Calculated properties

[LAK on r²SCAN geometries] a-InGaZnO (In:Ga:Zn = 1:2:1), Zn atom (bonded to 4 O; 3.77 Å from the defect) at interstitial H (charge +1; as a hydroxyl; nearest metals Ga at 2.5 Å, Ga at 2.5 Å, In at 2.6 Å, Ga at 2.9 Å and Ga at 3.3 Å) (remark: such values missed their lab check; a learned potential made the glass): quadrupole coupling C_Q of ⁶⁷Zn = -18.8 MHz
[HSE06 (partly with r²SCAN force constants) + T-matrix and Boltzmann transport] germanium (Ge), point defect Cd_{Ge}, charge -2, no free-carrier scattering, 1e20 defects/cm³ (remark: the same calculation in r2SCAN missed its lab check on dopants that give free carriers): mean phonon-defect scattering rate from the mass change alone (0.5 THz) = 0.0032 ns⁻¹, mean phonon-defect scattering rate from the mass change alone (1 THz) = 0.063 ns⁻¹, mean phonon-defect scattering rate from the mass change alone (1.5 THz) = 0.52 ns⁻¹, mean phonon-defect scattering rate from the mass change alone (2 THz) = 5.4 ns⁻¹, mean phonon-defect scattering rate from the mass change alone (3 THz) = 6.6 ns⁻¹, mean phonon-defect scattering rate from the mass change alone (4 THz) = 2.8 ns⁻¹
[rev-vdW-DF2] adlayer of RuCp on Ru(10-15), 1.69 nm² cell (remark: not checked against measurements): mean formation energy per adsorbate (0.6 per nm², against Ru(s), CH4(g) and H2(g)) = 3.85 eV, mean formation energy per adsorbate (1.2 per nm², against Ru(s), CH4(g) and H2(g)) = 3.91 eV, mean formation energy per adsorbate (1.8 per nm², against Ru(s), CH4(g) and H2(g)) = 4.00 eV, mean formation energy per adsorbate (2.4 per nm², against Ru(s), CH4(g) and H2(g)) = 4.07 eV, mean formation energy per adsorbate (3.0 per nm², against Ru(s), CH4(g) and H2(g)) = 4.34 eV, mean formation energy per adsorbate (3.5 per nm², against Ru(s), CH4(g) and H2(g)) = 4.52 eV
[PBEsol on r²SCAN+rVV10 geometries] free-standing (100) slab of antipolar orthorhombic (Pbca) HfO2 with 6 cation layers, indexed on a 10.0 × 5.2 × 5.0 Å cell, at -3% biaxial strain, bare (remark: not checked against measurements): energy of the equally strained crystal that it was cut from relative to the bulk monoclinic (P21/c) phase without strain = 125.8 meV per cation
[LC-ωPBE-D3(BJ)/SMD//B3LYP-D4] the aqueous cleavage of the Si-N bond of Si(OH)3-N(SiH3)2 (a cluster model of silicon nitride) by water (helped by H2PO4⁻), 3 further explicit waters, etchant at 1 mol/L, associative path (remark: this method missed its lab check; in ωB97M-V/SMD it lies below a neighboring minimum, so is no barrier from that side): Gibbs energy of the second transition state relative to the separated reactants (Si-N breaks and H transfer, 25 °C) = 59.3 kJ/mol
[transition-state theory on r²SCAN+rVV10] bare Mo(110), reaction RuCp2 → Ru(C5H5)* + C5H5* (RuCp2 = bis(cyclopentadienyl)ruthenium), 1.12 nm² cell, gas at 10 Pa (remark: this method missed its lab check on sticking probabilities; a higher saddle may lie on the way; crowded by its periodic images; the adsorbed molecule has a nearly broken bond; the product can fall back, so it assumes a further step that takes 1 s; with estimated vibrations): log10 of the net rate per site in s⁻¹, ignoring competing reactions (150 °C) = 0.4, log10 of the net rate per site in s⁻¹, ignoring competing reactions (250 °C) = 2.7, log10 of the net rate per site in s⁻¹, ignoring competing reactions (350 °C) = 3.6, log10 of the net rate per site in s⁻¹, ignoring competing reactions (450 °C) = 3.2
[PBEsol with spin–orbit coupling + Landauer transport] Σ19 (331)[1-10] symmetric tilt grain boundary in CsCl-type IrAl (remark: the same calculation in r2SCAN missed its lab check on pure metals' clean boundaries; may not be converged): specific resistance = 8.43 fΩ m², mean electron reflection probability = 72.1 %, Landauer conductance per area = 0.08554 ×10¹⁵ S/m²
[r²SCAN+rVV10] amorphous Si46N32C26H28 (SiCN:H, [H] = 21 at.%), one He atom, at one cell's bottleneck, in a ring of 8 Si, 4 C and 4 N atoms, centred 1.65 Å from the nearest atom of the undisturbed glass, closest contact He to H 1.86 Å (remark: not checked against measurements; the glass is a bond-switching model): barrier to permeation (highest point of the easiest path through the glass, relative to the free gas) = 0.48 eV, barrier to diffusion (highest point of the easiest path through the glass, relative to the lowest site) = 0.53 eV, zero-point correction to the barrier to permeation = 0.05 eV
[RPBE + transition-state theory with r²SCAN vibrations] orthorhombic Rh2Si (Pnma), point defect Va_{Si} (remark: the same calculation in r2SCAN missed its lab check on diffusion in compounds): log10 of the defect's own diffusion coefficient in cm²/s at 300 °C (along a) = -22.1
[r²SCAN+rVV10] a-SiO2 with an OH site density of 4.1 sites/nm², tetrakis(dimethylamido)hafnium adsorbed on a full inhibitor layer of trimethoxy(phenyl)silane (bound by SiPh(OMe)3 + H* → SiC8H11O2* + CH4O; 2.1 per nm²), 1.45 nm² cell (remark: not checked against measurements; one patch of a glass that a learned potential made; the slab has a lower form): molecular adsorption energy (negative if bound) = -0.87 eV
[CCSD(T)//PBE0-D3(BJ)] gas-phase reaction Ru(allyl)2(CO)2 + H2 → Ru(allyl)H(CO)2 + propene (remark: not checked against measurements): reaction enthalpy at 298 K = 36.7 kJ/mol
[r²SCAN with HSE06 band edges] tetragonal PbTiO3 (P4mm), Mg on Pb's site, with the pure elements as reservoirs (remark: not checked against measurements): formation energy with Fermi level in mid gap = -2.29 eV, most stable charge with Fermi level in mid gap = 0.00 e
[DFT-r2SCAN] amorphous form of InGaZnO4, O atom (bonded to 3 In and 1 Zn; 3.60 Å from the defect) at interstitial H (charge +1; as a hydroxyl; nearest metals Ga at 2.3 Å, Zn at 2.5 Å, Zn at 2.5 Å, In at 2.6 Å and Zn at 2.7 Å) (remark: such values missed their lab check; a learned potential made the glass): quadrupole coupling C_Q of ¹⁷O = 2.01 MHz, field-gradient asymmetry η = 0.22
[HSE06-D3//r²SCAN+rVV10] AlMe3 adsorbed on bare Si(100), with buckled dimers (p(2×2)), coverage 0.85 per nm², reacted: split into AlC2H6 (on Si) and CH3 (on Si), 1 Al-C bond opened (remark: the same calculation in r2SCAN+rVV10 missed its lab check; counts from the monomer, though the vapour can be largely dimers): reactive adsorption energy from the gas (negative if exothermic) = -2.89 eV
[rev-vdW-DF2] NH2/NH-terminated β-Si3N4(0001) (6.0 NH2 nm⁻², 6.0 NH nm⁻²), band of the symmetric N-H stretch of hydrogen-bonded NH2 bonded to Si (one mode per cell) at the reacting site before the step N-MoCl4* + NH3 → N-MoCl3(NH2)* + HCl (earlier: MoCl5 binds at N-H and loses Cl as HCl; one surface proton had also moved), 1.5 nm² cell (remark: not checked against measurements): infrared intensity (per cell, field normal to the surface) = 14 km/mol
[r²SCAN+rVV10//rev-vdW-DF2] Si3H8* + Cl* → SiH3SiH2SiH2* + HCl* on Ru/Si-terminated CsCl-type RuSi(110) (remark: not checked against measurements; an adsorbate has partly split): reaction energy (each species adsorbed separately) = 0.97 eV